Calculated properties

According to r2SCAN, Au1 Pd1 Sc2 in P4/mmm, tetragonal has a volume per atom of 18.6 Å3/atom.
At the r2SCAN level, Hf1 Ir2 Yb1 in P4/mmm, tetragonal shows a volume per atom of 18.3 Å3/atom.